{"compound": "pristine Ni(111)", "system": "ordered monolayer of the carboxylic acid C13H26O2 (R-COOH → RCOO* + ½ H2, R = dodecyl), 4.81 molecules/nm², 1 per cell", "method": "BEEF-vdW on rev-vdW-DF2 geometries", "remark": "not checked against measurements; uncertain by about 0.2 μB", "adsorption-induced change in the spin magnetic moment of the ferromagnetic slab [μB per molecule]": 0.2}
{"compound": "pristine Co(0001)", "system": "ordered monolayer of the phosphonic acid C7H9O3P (R-PO(OH)2 → RPO3H* + ½ H2, R = benzyl), 3.17 molecules/nm², 1 per cell", "method": "BEEF-vdW on rev-vdW-DF2 geometries", "remark": "not checked against measurements; uncertain by about 0.2 μB", "adsorption-induced change in the spin magnetic moment of the ferromagnetic slab [μB per molecule]": 0.0}